First-principles data

When an unsupported Ø 2.05 nm nanowire with [110] axial orientation, made of gold (space group Fm-3m) (55 atoms/cell) is calculated with PBEsol on rescaled r2SCAN geometries (remark: not checked against measurements), the formation energy per atom relative to the parent bulk crystal at 0 K is 0.233 eV atom⁻¹ and the effective surface energy γ_eff at 0 K (excess energy per nominal area) is 1.11 J m⁻².
When lanthanum-doped β-Ga2O3 (C2/m) at a doping level of 6.3×10²⁰ cm⁻³ (1.67% of the gallium sites) (ordered array of neutral impurities, 6 nearest-neighbor O, pure host's r2SCAN lattice, spin-orbit coupling neglected) is calculated with LAK on r2SCAN geometries (remark: not checked against measurements), the ratio of free-carrier concentration in the host bands to dopant concentration is 0.00.
We ran DD-RSH-CAM on substitutional Nb (Nb_Ge) in germanium-I (remark: an unsure finite-size correction; spin-orbit coupling matters here, and is left out; less sure for a partly filled d or f shell; a charge may not be stable; this method missed its lab check) and found that its (1+/0) thermodynamic transition level above the valence band edge is 0.06 eV, its (0/1-) thermodynamic transition level above the valence band edge is 0.11 eV and its (0/1-) thermodynamic transition level below the conduction band edge is 0.60 eV.
When an O atom (bonded to 3 In; 3.49 Å from the defect) at an O vacancy with one H 3.7 Å away (charge -1; as H on metal; the missing O was bonded to 1 In and 2 Ga; the metals nearest to the vacant site are In at 1.5 Å, In at 2.0 Å, In at 2.4 Å, In at 3.3 Å and Ga at 3.3 Å) in amorphous In-Ga oxide (In:Ga = 1:1) is calculated with r2SCAN meta-GGA (remark: such values missed their lab check; a learned potential made the glass; it may ionize in a larger cell; metals trap two of the electrons, and in HSE06 such forms are almost never as stable as charge +1), the ¹⁷O quadrupole coupling constant (C_Q) is 5.67 MHz and the EFG asymmetry parameter η is 0.84.
We ran r2SCAN on HSE06 geometries on vanadium (V, which isn't a vacancy) on Zr's site in monoclinic ZrO2 (space group P21/c) (charge +2, spin 1/2, about C1 symmetry, nucleus: Zr with 7 O at 2.01 to 2.32 Å, 2.15 Å from the atom with the most spin) (remark: hardly checked against measurements for such a metal; a lower, rearranged state exists; the isotropic part is numerically unsure by about 3 MHz; the isotropic part lacks core polarization; in a test radical the isotropic part was over 25% off the all-electron value) and found that its isotropic ⁹¹Zr HFCC is 10.4 MHz.
We ran r2SCAN molecular dynamics on one impact of a neutral 25 eV Xe atom on Mo(110)-(2×1)-O, 0.5 ML O in threefold hollow sites (incident along the normal, on a line that passes 0.97 Å from Mo 0.1 Å below the top and 1.70 Å from Mo at the top, slab at 0 K, depths below the host's highest atom, negative above it) (remark: one trajectory, not a mean) and found that its distance of the incident particle from the nearest target atom 61.2 fs into the simulation is 2.10 Å, its distance of the incident particle from the nearest target atom 103.1 fs into the simulation is 2.58 Å, its distance of the incident particle from the nearest target atom 187.1 fs into the simulation is 3.08 Å, its distance of the incident particle from the nearest target atom 268.1 fs into the simulation is 3.41 Å, its distance of the incident particle from the nearest target atom 340.1 fs into the simulation is 3.59 Å and its distance of the incident particle from the nearest target atom 412.1 fs into the simulation is 4.87 Å.
When interstitial Ru in alpha-Al2O3 (space group R-3c) (charge -1, spin 1/2, about C1 symmetry, nucleus: O with 3 Al at 1.83 to 1.93 Å and 1 Ru at 2.25 Å, 2.25 Å from the atom with the most spin) is calculated with PBEsol on HSE06 geometries (remark: this charge is never the stable one), the a_iso(¹⁷O) is -58.2 MHz, the A_dip(¹⁷O) (A∥ = A_iso + 2A_dip) is -14.6 MHz, the ¹⁷O NQCC is 1.89 MHz and the Voronoi spin population of the atom is 0.088 electrons.
When the band of the N-C stretch of CH3 bonded to N (mixed with the N-C stretch of CH2 bonded to C and N; C-C stretch of CH3 bonded to C; the higher in wavenumber of 2 such; one mode per cell) at the reacting site after the step N-H* + Hf(NEtMe)4 → N-Hf(NEtMe)3* + HNEtMe on (101)-oriented alpha-cristobalite SiO2 with 4.9 surface NH2 sites per nm² (1.6 nm² surface cell) is calculated with DFT (PBEsol) (remark: not checked against measurements; one of several forms of this termination; the product may have lower forms), the IIR per cell (E ⊥ surface) is 3.5 km/mol.
When an Al atom (bonded to 3 C, and to O of the surface) of intact adsorbed AlEt3 on bare MgO(100) (coverage 0.71 per nm²) is calculated with r2SCAN+rVV10, the smallest bonded Al–C distance is 2.00 Å, the maximum Al–C bond length is 2.03 Å, the aluminum–oxygen bond distance to the surface is 1.87 Å and the height above the topmost non-hydrogen atom of the adsorbate-free surface is 2.1 Å.
When the gas-phase ion-pair formation e⁻ + La(NH2)(OiPr)2 → La(NH2)(OiPr)⁺ + OiPr⁻ + e⁻ is calculated with PBE0-D3(BJ)//ωB97X-D3(BJ) (remark: not checked against measurements), the thermodynamic threshold energy at 0 K is 7.67 eV.
We ran rev-vdW-DF2//r2SCAN+rVV10 on the reaction Hf(NH2)3* + Cl* + NH3(g) → Hf(NH2)4* + HCl(g) at a top Hf atom (originally bonded to 4 O and 3 Cl) on m-HfO2(-111) chlorinated to 9.2 Cl per nm² (1.31 nm² supercell) (remark: not checked against measurements; includes the strain of a crowded layer; may include a rearrangement of the surface) and found that its reaction energy of the ligand's uptake is 0.59 eV.
When the nearest metal to an H on metal at an O vacancy holding one H (charge -1; with two electrons trapped on metals) in amorphous In-Ga-Zn oxide (In:Ga:Zn = 4:2:3) is calculated with LAK ΔSCF on r2SCAN geometries (remark: not checked against measurements; a learned potential made the glass; without the cell's charged background, about 0.2 eV higher per unit of positive charge; some sites may ionize in a larger cell; some sites include a lasting rearrangement of the glass; most sites are probably less stable than at charge +1), the Ga 2p XPS binding-energy shift from the element's average in the defect-free film (mean over 8 Ga-occupied sites) is 0.07 eV, the Ga 2p binding energy minus its mean value in the defect-free film (minimum over 8 Ga sites) is -0.51 eV and the highest Ga 2p core-level shift among 8 Ga sites, relative to the mean Ga 2p binding energy of the defect-free film is 0.27 eV.
When an O atom (bonded to C) of gaseous acetic acid (AcOH) (isolated molecule) is calculated with CCSD(T) with a fixed core hole on r2SCAN+rVV10 geometries, the ΔBE(O 1s) vs. gas-phase H2O (reference O bonded to 2 H) is -1.54 eV.
We ran ωB97M-V//ωB97X-D3(BJ) on gaseous SeCl(SH) (name: chloro(sulfanyl)selenium) and found that its Se-centred 4p character of the orbital holding the additional electron in the structurally relaxed anion is 45 %, its Cl-centred 3p character of the orbital holding the additional electron in the structurally relaxed anion is 34 % and its S-centred 3p character of the orbital holding the additional electron in the structurally relaxed anion is 17 %.
We ran LAK on r2SCAN geometries on a Zn atom (bonded to 4 O at 1.94 to 2.07 Å) in a-GaZnO (Ga:Zn = 2:1) (defect-free, melt-quenched sample 4) (remark: such values missed their lab check; a learned potential made the glass) and found that its C_Q(⁶⁷Zn) is 25.7 MHz.
We ran PBEsol on HSE06 geometries on Cr replacing Si (Cr_Si) in sinoite (disilicon dinitride oxide) (charge 0, spin 1, about C1 symmetry, nucleus: Si with 1 O at 1.62 Å and 3 N at 1.72 Å, 3.06 Å from the atom with the most spin) (remark: the isotropic part lacks core polarization) and found that its ²⁹Si isotropic hf coupling (Axx + Ayy + Azz)/3 is -15.1 MHz and its ²⁹Si anisotropic hyperfine parameter b (with A∥ = a + 2b) is -1.24 MHz.